Computed values

Tl4Au5Te4 in C2/m, monoclinic by r2SCAN+rVV10 => formation energy -0.18 eV/atom